Calculated properties

Sc4N2S3 (space group C2/m)
functional: r²SCAN
volume: 17.4 Å³/atom

CuMn2V3(PO4)6 (space group P1)
functional: r2SCAN+U
volume: 12.1 Å³/atom

RbK2BiCl6 (space group R3)
functional: r2SCAN+rVV10
field gradient Vzz (Rb): 1.74 ×10²¹ V/m²
field gradient's asymmetry (Rb): 0.00
quadrupole coupling size (Rb): 5.61 MHz
highest NQR line (Rb): 2.81 MHz
field gradient Vzz (Bi): -1.02 ×10²¹ V/m²
field gradient's asymmetry (Bi): 0.00

Fr2YbInI6 (space group Fm-3m)
functional: HSE
calculated band gap: 0.00 eV